First-principles data

According to SevenNet-0 (machine-learned potential), Ca4La2As3O2 (I4/mmm) (remark: without LO-TO splitting) has a highest zone-center phonon of 348 cm-1. At the HSE03 level, BN2Ti4 (Cmcm) shows a density of states within about 0.4 eV of the Fermi level of 0.337 states/eV per atom. At the GGA-PBEsol level, the (11-20) surface plane of ordered CdS0.8Se0.2 (R-3m) (5.8 Å slab) shows a theoretical band gap of 0.0 eV. According to MACE-MPA-0 (machine-learned potential), a neutral missing La atom in La2O6PtZn (R-3) (relative to the pure elements, supercell of 30 atoms) has a formation energy of 9.9 eV. According to GGA-PBEsol, the (010) surface plane of Cu2SiTe3 (Cc) (6.2 Å slab) has a surface energy of 0.3 J/m2. At the rMS-RPBEl level, the (100) surface of TaNb2Mo5 (I4/mmm) (6.7 Å film) shows a density of states within about 0.2 eV of the Fermi level of 1.085 states/eV per atom. According to GGA-PBEsol, the (010) surface plane of Be2Se3Zn (Cc) (16.9 Å slab) has an electron affinity of 3.5 eV. According to HSE, the (100) surface plane of MoSc2Si2 (P4/mbm) (13.3 Å slab) has a theoretical band gap of 0.0 eV. At the PET-MAD-S 1.6 (machine-learned potential) level, CaPbOPo (P4/nmm) shows a volume of 27 Å³/atom. At the LDA level, the (100) surface plane of CaGa2NiRu (I-4m2) (8.3 Å slab) shows a theoretical band gap of 0.0 eV. At the HISS level, the (100) surface plane of Co2FePt (I-4m2) (7.2 Å slab) shows a magnetic moment of 1.9 μB/atom. At the mBEEF level, neutral Ta on the Al site (next to 8 Al and 4 Ta) in Al5RuTaTi (P4/mmm) (relative to the pure elements, supercell of 32 atoms) (remark: doubtful: it includes the strain energy of another functional's geometry) shows a formation energy of 0.0 eV. At the HSE level, ordered Hg0.25Zn0.75S (Pmn21) shows a lattice constant a of 7.831 Å, a lattice constant b of 6.779 Å and a lattice constant c of 6.422 Å. According to GGA-PBEsol, ordered PbS0.25Se0.75 (P21/m) has a bulk modulus of 55 GPa. According to r²SCAN+SOC, a substitutional Te impurity at the S site (site 2 of 4) in Hg3S7Zn4 (I-4m2) (sublattice concentration 1/14) (remark: doubtful: it includes the strain energy of another functional's geometry) has a substitution energy of 0.8 eV. According to r²SCAN, a substitutional Cr impurity at the Pt site in CuO6PtSr3 (C2/c) (sublattice concentration 1/4) (remark: not the ground state) has a substitution energy of -4.0 eV. According to r²SCAN, neutral Al on the Ni site (site 1 of 4) in Al6CuNi4Pt (P4mm) (supercell size: 24 atoms) has a largest shift of a host atom of 0.140 Å. According to r²SCAN, Cu2HgSe4Sn (Amm2) has a theoretical band gap of 0.0 eV. As measured, Cu2HgSe4Sn (tetragonal, I-42m) has a band gap of 0.17 eV. According to HISS+SOC, the (100) surface of CaRhSiN (P4/nmm) (3.9 Å film) (remark: doubtful: it includes the strain energy of another functional's geometry) has a surface energy of 1.4 J/m2. According to GGA-PBEsol, Al5Co4Ru (P4/mmm) has a formation energy of -0.6 eV/atom. At the PET-OMat-S (machine-learned potential) level, ZrNiZn3 (P21/m) (remark: without LO-TO splitting) shows a highest zone-center phonon of 244 cm-1. At the r²SCAN+rVV10 level, N substituting for O (5-fold site) in Rb3FeO3 (C2/m) (1 in 12) (remark: doubtful) shows a theoretical widest gap near the Fermi level of 1.058 eV. At the r²SCAN level, the (100) surface plane of CuK2Se4V (Fddd) (4.2 Å slab) shows an ionization potential of 4.2 eV. According to v2-sregTM, a neutral Pt-on-Mo antisite (site 5 of 5) in WMo8Pt3 (P2/m) (24-atom cell) has a density of states within about 0.4 eV of the Fermi level of 0.788 states/eV per atom.